Calculated properties

Formula	Case	Functional	Remark	Result
oxidative addition reaction Ir(acac)(g) + HCl(g) → IrH(acac)Cl(g)	acac: acetylacetonate	ωB97X-D3(BJ)	-	Ir Hirshfeld charge (product) 0.21 e
regular Zn-O bond near the boundary between an amorphous SiO2 layer and its amorphous InGaZnO4 underlayer (model 2)	0.1 Å into the amorphous SiO2 from interface 1, total charge 0, reaction: Zn-O + H2O → Zn-OH + H-O	hybrid DFT (HSE06)	one path at one site in one model; not checked against measurements	IS energy referenced to the separated reactants, neutral site and gas-phase H2O 0.71 eV; apparent activation energy relative to the separated neutral site and gas-phase H2O 0.74 eV; relative energy of the final state (zero: separated neutral site and H2O gas molecule) 0.08 eV
a-InGaZnO4 obtained at a quenching rate of 270 K ps⁻¹	O atom (bonded to 3 In and 1 Ga; 2.86 Å from the defect) at an O vacancy holding two H (charge 0; as two H on metals; the missing O was bonded to 2 In and 1 Ga; nearest metals Ga at 1.8 Å, In at 2.3 Å, Zn at 2.8 Å, In at 2.9 Å and Zn at 3.5 Å)	LAK on r²SCAN geometries	such values missed their lab check; a learned potential made the glass; includes a lasting rearrangement of the glass	C_Q(¹⁷O) -1.67 MHz
interfacial Ag in the Cu(111)/bcc-Ta(110) coincidence-lattice supercell	solute coverage 1 atom per 0.78 nm², 14:10 coincidence cell, 10.2° rotation, Ta strained 3.1% and -2.7%	DFT (r2SCAN)	this method missed its lab check; an idealized interface, with no sites tried inside the Ta; the conductor would break within itself first	Rice-Wang strengthening energy per solute atom (positive = strengthening, negative = embrittling), solute remaining on the Cu surface -0.41 eV; change in work of separation per area for cleavage that leaves the solute on copper -0.08 J m⁻²